DFT results

We ran r2SCAN on CeCo2GeN in Cmcm and found that its Ce-5d N(E_F) per eV per Ce atom is 0.22, its Ce-4f N(E_F) per eV per Ce atom is 1.06, its Co-3d N(E_F) per eV per Co atom is 0.72, its Ge-4s N(E_F) per eV per Ge atom is 0.017, its Ge-4p N(E_F) per eV per Ge atom is 0.20 and its N-2p N(E_F) per eV per N atom is 0.096.

When Sc2AgGa in Fm-3m is calculated with r2SCAN, the Sc-3d N(E_F) per eV per Sc atom is 0.88, the Ag-4d N(E_F) per eV per Ag atom is 0.068, the Ga-4s N(E_F) per eV per Ga atom is 0.007 and the Ga-4p N(E_F) per eV per Ga atom is 0.095.

When Hf4Fe2In5 in P2/m is calculated with r2SCAN, the Hf-5d N(E_F) per eV per Hf atom is 0.50, the Fe-3d N(E_F) per eV per Fe atom is 0.42, the In-5s N(E_F) per eV per In atom is 0.027 and the In-5p N(E_F) per eV per In atom is 0.23.

When TlMnTeO6 in P312 is calculated with r2SCAN, the Tl-6s N(E_F) per eV per Tl atom is 0.83, the Tl-6p N(E_F) per eV per Tl atom is 0.012, the Mn-3d N(E_F) per eV per Mn atom is 0.25, the Te-5s N(E_F) per eV per Te atom is 0.012, the Te-5p N(E_F) per eV per Te atom is 0.029 and the O-2p N(E_F) per eV per O atom is 0.11.